First-principles data

Crystal	System	Functional	Remark	ΔE_pass vs. H2 and O2 molecules, Fermi level at the Ge midgap (exothermic < 0) [eV]	Passivation reaction energy (negative if exothermic) from H2O (Fermi level at mid-gap of Ge) [eV]
regular Ge-Ge bond with added H and OH near the interface of GeO2 on Ge(001)	1.1 Å deep in Ge, measured from interface 1	DFT-HSE06	one site in one model; a lower structure may be missing; not checked against measurements	-2.10	0.51